Simulation summary

| Compound | Case | Functional | Remark | Result |
|---|---|---|---|---|
| bare (110) face of RuAl | C atom (bonded to 2 H, C and S) of intact adsorbed EtSH, adsorbed at a surface density of 1.00 × 10¹⁴ per cm² | r²SCAN ΔSCF on r²SCAN+rVV10 geometries | not checked against measurements; at best metastable, as a reacted form is lower | core-level C 1s binding-energy shift (relative to C bonded to 2 H, C and S in gaseous EtSH, after adding the adsorbate-free surface's work function) -1.71 eV; initial-state part of the C 1s shift (relative to C bonded to 2 H, C and S in gaseous EtSH, after adding the adsorbate-free surface's work function) 1.12 eV; final-state (screening) part of the C 1s shift (relative to C bonded to 2 H, C and S in gaseous EtSH, after adding the adsorbate-free surface's work function) -2.83 eV |
| clean Mo(110) | C atom (bonded to 2 H and 2 C, and to Mo of the surface) of intact adsorbed butanal, adsorbed at a surface density of 0.89 × 10¹⁴ per cm² | PBEsol ΔSCF on r²SCAN+rVV10 geometries | not checked against measurements | core-level C 1s binding-energy shift (relative to C bonded to 2 H and 2 C in gaseous butanal, 1.50 and 1.52 Å from its heavy neighbours, after adding the adsorbate-free surface's work function) -1.33 eV |